TiTaGaC (P-3m1), +3% biaxial strain in the (0001) plane by MACE-MPA-0 (machine-learned potential) => lowest q = 0 optical phonon frequency ν_opt (minus sign if imaginary) 76.04 cm^-1
PbCdSnS3 (P3m1), -0.75% biaxial strain in the (0001) plane by HISS => lowest q = 0 optical phonon frequency ν_opt (minus sign if imaginary) 20.78 cm^-1
W3Si2Ge4 (No. 5) by DFT-r2SCAN => calculated density 11.45 g cm⁻³, average nearest-neighbor distance 2.607 Å, lattice constant a 4.732 Å, unit-cell parameter b 8.187 Å, unit-cell parameter c 6.726 Å, conventional unit cell angle β 90.27 degrees
Ge6SiC (No. 156), +0.75% biaxial strain in the (0001) plane by PET-OMAD-S (machine-learned potential) => energy difference ΔE with respect to the unstrained lattice 1.124 meV per atom, mean in-plane stress σ∥ (positive = tensile) 1.215 GPa
AlBN2 (No. 115), at 10 GPa by LAK => V/N 8 A^3/atom
CsRbPtH2 (No. 160) by DFT-r2SCAN => E_form -0.4 eV atom⁻¹
SiBr2Cl (No. 12), at 0.5 GPa by rVV10 (remark: without LO-TO splitting) => highest phonon wavenumber at q = 0 (without LO–TO splitting) 561 cm^-1
MgLa2 (P4/mmm) by AM05 => DOS within ~0.2 eV of EF 1.220 states/eV per atom